Relaxed structures from a DFT study of the gas-phase ligand exchange RuHCl3 + AlH3 → RuH2Cl2 + AlH2Cl

They can include metastable forms and fragments. Learned potentials proposed many of the starting structures.

The products' complex (1 Al, 3 Cl, 4 H and 1 Ru atoms, singlet), relaxed in ωB97X-D3(BJ):
9
pbc="F F F"
Ru -0.397 -0.465 1.004
Cl 0.758 2.522 -0.86
Cl 1.751 -0.88 -0.2
Cl -2.249 -0.145 2.126
H -0.022 -1.961 1.021
Al 0.456 0.493 -1.295
H 0.644 0.603 1.374
H -1.016 -0.194 -0.43
H 0.074 0.028 -2.74

The products' complex (1 Al, 3 Cl, 4 H and 1 Ru atoms, singlet), relaxed in ωB97X-D3(BJ):
9
pbc="F F F"
Ru -0.992 -0.16 0.52
Cl -2.337 1.186 -0.482
Cl 0.839 0.765 1.451
Cl -1.613 -2.23 0.547
H -1.844 0.055 1.803
Al 1.531 0.187 -0.76
H 0.029 -0.456 -1.077
H 2.627 -0.927 -0.534
H 1.76 1.579 -1.468
